tetragonal InAgMg₂S₄ (I4̄2m, #121), substitutional Bi impurity at the S site, 25% Bi substitution
functional: DFT-HSE06
calculated widest DOS gap near the Fermi level EF: 0.365 eV
calculated ε(lowest unoccupied) − ε(highest occupied): 0.000 eV

La3YO6 (P-6m2), Cl substituting for O, 1 in 18
functional: DFT-r2SCAN
calculated widest DOS gap near the Fermi level EF: 2.120 eV
calculated ε(lowest unoccupied) − ε(highest occupied): 0.000 eV